DFT results

At the DFT (r2SCAN) level, an O atom (bonded to 2 Ga and 1 Zn at 1.83 to 1.97 Å) in amorphous InGaZnO4 of low density (5.53 g/cm³) (defect-free, quenched sample 4) (remark: such values missed their lab check; a learned potential made the glass) shows a NQCC C_Q for ¹⁷O of -5.03 MHz and an asymmetry parameter η of the electric field gradient tensor of 0.88.
According to r2SCAN ΔSCF on r2SCAN+rVV10 geometries, an O atom (bonded to C, and to Hf of the surface) of intact adsorbed acetic acid on amorphous HfO2 with 6.7 OH per nm² (coverage 0.84 per nm²) (remark: its lab check passed, but had no case like this; one small patch, and a learned potential made the glass) has an O 1s BE (vs. E_vac of the adsorbate-free surface, one-point calibration to experiment) of 537.33 eV, an O 1s CLS relative to the substrate component of 2.98 eV, an O 1s core-level shift excluding final-state screening, relative to the same line of the substrate of 1.72 eV and a ΔBE_final(O 1s) vs. substrate peak of 1.26 eV.
According to optB88-vdW//rev-vdW-DF2, the reaction CH3C(CH3)CHC(CH3)CH3* → Hdmpd* + H* on Ru(0001) (Hdmpd: 2,4-dimethyl-1,3-pentadiene) (remark: not checked against measurements) has a reaction energy with each species adsorbed separately of -0.38 eV.
At the PBE0-D3(BJ)//ωB97X-D3(BJ) level, the gas-phase electron-impact dissociative ionization HOCH2CH2OH + e⁻ → HOCH2CH2O⁺ (rearranged) + H + 2e⁻ (parent molecule: ethylene glycol) shows a thermochemical threshold Eth(0 K) of 10.76 eV.
According to PBE0-D3(BJ)/SMD//B3LYP-D4 with 12 explicit outer waters, the aqueous half-reaction [VO2Cl(OH)]⁻ + H2O + H⁺ + e⁻ ⇌ [VOCl(OH)2(H2O)]⁻ (remark: the method's mean absolute error on like measurements is 0.19 V) has a standard reduction potential on the SHE scale of 0.62 V.
At the HSE06 on r2SCAN geometries level, an In atom (bonded to 6 O at 2.10 to 2.57 Å) in a-In-Zn-O (cation ratio In:Zn = 1:3) (defect-free, quenched sample 1) (remark: such values missed their lab check, which had only other elements; a learned potential made the glass) shows a ¹¹⁵In NQCC (C_Q) of 256 MHz.
According to rev-vdW-DF2, the reaction star-C4* → CCC* + C* on Al-terminated θ-CuAl2(001) (star-C4: three bare carbon atoms around a fourth) (remark: not checked against measurements; the surface itself rearranges) has a reaction energy with each species adsorbed separately of -0.96 eV.
According to hybrid DFT (HSE06), substrate-free 1L-InSe with one adsorbed Pt atom (remark: such sites, shapes and spins missed their lab check) has a N_↑ − N_↓ (q = -1) of 1 Bohr magnetons, a Pt–Se bond length to the nearest neighbor (q = -1) of 2.41 Å, an out-of-plane height of Pt above the monolayer's outer atomic plane in the -1 charge state of 0.05 Å and a q_Bader(Pt), charge state -1 of -0.44 e.
At the harmonic transition-state theory on RPBE//rev-vdW-DF2 level, the reaction IrCp(CO)2* → IrCp(CO)* + CO* on Ir(111) shows a log10(kf/s⁻¹) at 200 °C of 13.0, a log10(kf/s⁻¹) at 300 °C of 13.1, a log10(kf/s⁻¹) at 400 °C of 13.1, a lg(k_rev/s⁻¹) at 300 °C, site-normalised, unit coverages of 4.3 and a reactive sticking coefficient at 300 °C (log10) of 0.0.
According to HSE06-D3(BJ)//r2SCAN+rVV10 with a ωB97M-V cluster correction, the etch step (*Ge)(*GeH)(*Si)Si(OH) + H2O(g) → (*GeH)(*Si)Si(OH)2 + *GeH (H2O breaking the Si-Ge back bond) on dimerized Si0.5Ge0.5(100) with OH at the Si end and H at the Ge end of each dimer, on alternating sides of the row (at the Si that starts bonded to O at 1.66, Si at 2.36, Ge at 2.39 and Ge at 2.47 Å, whose 2.39 Å bond breaks, 1.22 nm² cell) (remark: not checked against measurements; one random arrangement of the alloy) has an adsorption energy of the pre-reaction complex (negative if exothermic) of -0.63 eV and a ΔE (separated reactants → product) of -0.30 eV.
According to PBEsol on HSE06 geometries, a Si dangling bond (backed by two Si and one O) (charge +1; 1.0 Å into the Si from the interface; nearest its centre are Si at 0.0 Å, O at 1.6 Å and Si at 2.3 Å) in a stack of SiO2/Si(001) under 1.5% biaxial compressive strain (remark: atoms' shifts narrowly missed their lab check; one small model of the interface) has an initial-state shift in the 2p binding energy of one silicon atom caused by the defect centered 3.4 Å away of 0.44 eV, an initial-state shift in the 2p binding energy of one silicon atom caused by the defect centered 3.6 Å away of 0.52 eV, a defect-induced ΔEB(Si 2p) (initial state, averaged over 3 atoms 3.8 Å from the defect center, lower of 2 distinct values there) of 0.34 eV, an initial-state Si 2p BE shift due to the defect for the atom with the higher of 2 distinct values 3.8 Å from its center of 0.43 eV, a change in O 1s binding energy on introducing the defect (initial-state model, single atom, lower in value of 2 kinds of site 3.8 Å from the defect centre) of 0.33 eV and an initial-state O 1s BE shift due to the defect for the atom with the higher of 2 distinct values 3.8 Å from its center of 0.51 eV.
At the DFT-PBEsol level, a freestanding 1.73 nm thick membrane with (100) surface orientation, made of Co (Fm-3m) (10 atomic layers, 300 K, current along [001]) (remark: not checked against measurements) shows a ballistic conductance per unit width G/W of 33.8 G₀/nm, a specific ballistic conductance Gb/A of 1.51 ×10¹⁵ S/m², a specific ballistic conductance (G/A) divided by its bulk value of 0.867, a conductivity relative to bulk at the same constant relaxation time of 0.847 and a percentage of ballistic conductance carried by majority-spin electrons of 33 %.
At the scalar-relativistic PBE0 level, a single gas-phase pair of neutral Sn and Cs atoms (lowest electronic state found, relative to the separate atoms) (remark: not checked against measurements) shows a V(r = 2.4 Å) of 1.634 eV, a V(r = 2.6 Å) of 0.373 eV, a V(r = 2.8 Å) of -0.629 eV and a V(r = 3 Å) of -1.184 eV.
According to ωB97X-D3(BJ), gaseous LaCl2(OMe)⁻ (doublet, anion of: dichloro(methoxo)lanthanum) has a La–Cl distance (center to ligand) of 2.693 Å, a La-O internuclear distance of 2.182 Å, a Cl–La–Cl angle of 114 deg and a Cl–La–O angle of 111 deg.
According to r2SCAN-D4/SMD//B3LYP-D4, the aqueous cleavage of the Ti-O bond of TiF3-OTi(OH)3 (a cluster model of TiO2) by water (3 further explicit waters, in pure water, hydrolysis) (remark: this method missed its lab check; includes the metal's uptake of water; the metal may hold too few waters; forms with a further bridge, which can be much lower, were left out) has a relative Gibbs energy of the pre-reactive complex (25 °C, separated reactants as zero) of -46.3 kJ mol⁻¹, a transition-state Gibbs energy with respect to the separated reactants (Ti–O scission, 25 °C) of 8.7 kJ mol⁻¹ and a free energy of the product complex with respect to the isolated reactants at 25 °C of -1.5 kJ mol⁻¹.
According to PBE0-D3(BJ)/SMD//B3LYP-D4, Si–O scission (cluster: Si(OSiH3)2(CH3)-OSiH3, model for: low-k OSG, etchant: HF, solvent: water) (3 further explicit waters, etchant at 1 mol/L, associative path) (remark: this method missed its lab check; the change with temperature is unreliable) has a decadic logarithm of the Eyring–Polanyi rate per bond in s⁻¹ at 80 °C with etchant at 1 mol dm⁻³ of 0.1.
At the ωB97M-V/SMD//B3LYP-D4 with 12 explicit outer waters level, the aqueous equilibrium [AsO2(OH)2]⁻ + C6H6O2 ⇌ [As(C6H4O2)(OH)4]⁻ (ligand, in any protonation state: catecholate) (remark: not checked against measurements, and ωB97M-V/SMD's mean absolute error on binding constants is 1.8 log units) shows a log10 equilibrium constant (25 °C) of -3.0 and a standard Gibbs energy of reaction (ΔrG°) at 25 °C of 17.3 kJ mol⁻¹.
At the r2SCAN on HSE06 geometries level, Ge incorporated on the Si sublattice next to C incorporated on the Si sublattice in α-quartz SiO2 (charge +1, spin 1/2, about C1 symmetry, nucleus: O with 1 Si at 1.66 Å, with the most spin) (remark: in a test radical the isotropic part was over 25% off the all-electron value) shows an a_iso(¹⁷O) of -92.6 MHz and a ¹⁷O anisotropic hfi parameter (A∥ − a)/2 of -132 MHz.
At the RPBE on r2SCAN+rVV10 geometries level, In/GaS monolayer with one upper-face S monovacancy (one In atom, no substrate) (remark: not checked against measurements) shows a penetration barrier from above, relative to the landing site of 2.74 eV and an Ea for penetration of the sheet from below, from the landing site of 2.68 eV.
According to DFT (r2SCAN), a C antisite on the Si site in 4H-SiC (P63mc) (4H polytype, charge 0, C3v symmetry, local vibrational mode: the highest of 3, mostly of atoms other than the defect's C, in a phonon gap) has a fraction of the mode's kinetic energy on one C atom 1.68 Å from the defect C (larger fraction of 2 such atoms) of 0.17, a squared amplitude of the mode's normalized mass-weighted eigenvector on one C atom 1.67 Å from the defect's C of 0.14, a squared amplitude of the mode's normalized mass-weighted eigenvector on one C atom 1.69 Å from the defect's C of 0.12 and a mode localisation by kinetic energy fraction on the more weakly participating of 2 C neighbours 1.68 Å from the defect's C of 0.10.
According to rev-vdW-DF2, the reaction Rh(acac)3(g) + AlH3(N(CH3)3)(g) → RhAl(s) + N(CH3)3(g) + 3 CH2CCHCCH(g) + 6 H2O(g) (acac: acetylacetonate) (remark: this method missed its lab check, putting depositions too far uphill) has a reaction energy from total electronic energies of 9.26 eV, a Gibbs reaction energy at 200 °C, all gases at 1 bar each of 2.25 eV, a Gibbs reaction energy at 300 °C, all gases at 1 bar each of 0.88 eV and a Gibbs reaction energy at 400 °C, all gases at 1 bar each of -0.47 eV.
According to scalar-relativistic MP2, a single gas-phase pair of neutral Al and Ti atoms (lowest electronic state found, spin-unrestricted) (remark: unlike r2SCAN's) has a number of excess majority-spin electrons at a distance of 1.8 Å of 1.
According to PBEsol ΔSCF on HSE06 geometries, an As atom (bonded to 4 Ga at 2.46 to 2.54 Å; 1.7 Å into the GaAs from the interface) in a stack of Ga-terminated GaAs(001) capped with Al2O3 (remark: atoms' shifts narrowly missed their lab check; one small model of the interface) has an As 3d binding energy shift relative to the average inside the GaAs layer of 0.04 eV, an As 3d core-level shift in the initial-state approximation, referenced to the mean line inside the GaAs of 0.02 eV and a total minus initial-state As 3d core-level shift (both relative to the mean line inside the GaAs) of 0.02 eV.
At the hybrid DFT (HSE06) level, In-site Si complexed with added H near the boundary between amorphous Al2O3 and the (001) face of bixbyite In2O3 (3.7 Å into the bixbyite In2O3 from interface 1) (remark: one site in one model) shows a total spin moment in charge state +2 of 0.00 Bohr magnetons.
According to PBE0-D3(BJ)//ωB97X-D3(BJ), ScCl3 + SiCl2 → Sc(SiCl3)Cl2 (insertion, gas phase) (remark: the same calculation in ωB97M-V missed its lab check on transition metals' reaction enthalpies) has an enthalpy of reaction at 298 K of -98.0 kJ mol⁻¹.
According to ωB97M-V without VV10//ωB97X-D3(BJ), gaseous B(OiPr)2 (name: diisopropoxoboron) (remark: not checked against measurements) has a mean electronic polarisability at zero frequency of 15.6 Å3.
When VSi2 (P6222) is measured, the work function is 3.2 eV (298 K). At the RPBE//rev-vdW-DF2 level, the (10-11) surface of VSi2 (P6222) (outer planes as cut: Si2/Si/VSi/V at depths of 0.0/0.6/1.1/1.7 Å) (remark: not checked against measurements) shows a WF of 4.9 eV.
At the r2SCAN-D4//ωB97X-D3(BJ) level, the gas-phase protolysis Ru(CH3)Cp(CO)2 + N2H4 → Ru(NH2NH)Cp(CO)2 + CH4 (remark: the same calculation in ωB97M-V missed its lab check on activation energies) shows an enthalpy barrier at 298 K with respect to the free reactants on the singlet potential energy surface of 144.5 kJ mol⁻¹.
At the HSE06 ΔSCF level, a C atom (bonded to 1 C at 1.64 Å and 3 Si at 1.92 to 1.94 Å; 2.1 Å from the defect's centre; 1.3 Å into the 4H-SiC from the interface at the Si face (0001) of 4H-SiC) at a C dangling bond (backed by three C, a C on a Si site of the top layer) with added Cl (charge 0; at the interface at the Si face (0001) of 4H-SiC) in a stack of SiO2 on the polar faces of 4H-SiC (model 4) (remark: atoms' shifts narrowly missed their lab check; one small model of the interface) shows a C 1s CLS vs. the mean BE inside defect-free 4H-SiC of 0.80 eV.
At the rev-vdW-DF2//r2SCAN+rVV10 level, EtOH adsorbed on bare GaAs(110) (coverage 0.74 per nm², intact) (remark: the same calculation in r2SCAN+rVV10 missed its lab check) shows an adsorption energy E_ads (negative = exothermic) of -0.90 eV.
According to hybrid DFT (HSE06), the N self-interstitial next to Al incorporated on the Ga sublattice in wurtzite GaN (charge 0, spin 1/2, about C1 symmetry, nucleus: Ga with 4 N at 1.91 to 1.95 Å, 2.49 Å from the atom with the most spin) (remark: the isotropic part lacks core polarization) has an isotropic hyperfine parameter a(⁶⁹Ga) of 170 MHz and an axial hyperfine coupling constant b of ⁶⁹Ga (with A∥ = a + 2b) of 19.7 MHz.
At the ωB97M-V/SMD//B3LYP-D4 level, the second intermediate in the aqueous cleavage of the Si-N bond of Si(OSiH3)3-NHSiH3 (a cluster model of silicon oxynitride) by water (3 further explicit waters, in pure water, associative path; at this point: adduct) shows a bond order (Wiberg) of the Si–N linkage to the departing fragment of 0.67, a central Si atomic charge (IAO) of 1.81 e and an IAO partial charge of the leaving nitrogen atom of -1.14 e.